When Rh$_{Zn}$ in zinc-blende ZnS (space group F$\bar{4}$3m) (doped with 12.5% rhodium) is calculated with LAK (remark: doubtful), the theoretical largest spacing between adjacent energy levels near the Fermi level is 0.704 eV. Experiment gives undoped ZnS (sphalerite, F-43m) a band gap of 3.67 eV.